DFT results

## Mg2CaSn2S5 (100) surface (space group I4/mmm), 4.0-Å-thick slab
DFT-PBE results
E_vac − E_VBM: 5.1 eV

## Pb2TeS (space group R-3m), (11-20) surface, 10.9 Å film
optB88-vdW results
E_vac − E_VBM: 4.5 eV

## rock-salt lead selenide (001) surface (space group Fm-3m), 9.2-Å-thick slab
r2SCAN+rVV10 results
E_vac − E_VBM: 4.5 eV

## Bi2Te2S (space group R3m), isolated sheet, N = 2 layers
DFT-r2SCAN results
remark: doubtful
E_vac − E_VBM: 4.8 eV